First-principles data

monoclinic ZnMg2Te3 (Cc) was studied in HSE06, where its computed least direct gap equals 2.92 eV.